Computed values

With r2SCAN+rVV10 on rescaled r2SCAN geometries, we obtain for diffusion of interstitial bromine in orthorhombic NiSi in Pnma, #62 (at rest Br takes a site of Si and pushes that atom out) (remark: not checked against measurements; the small cell strains the interstitial, raising its energy; the small cell strains the saddle, raising its energy; reaching this path from the most stable site may cost more) a migration barrier for diffusion along [010] (without zero-point energy) of 1.99 eV and a migration barrier for diffusion along [010] (with zero-point energy from r2SCAN) of 1.99 eV.